Calculated properties

| compound | symmetry | theory | lowest zone-center optical phonon frequency (negative if imaginary) [cm⁻¹] |
|---|---|---|---|
| LiRhF4 | Cmmm | r2SCAN+D3(BJ) | 51.74 |
| Zn₃Sn₂Te₅ | C2/m | PET-OMAD-S (machine-learned potential) | -60.98 |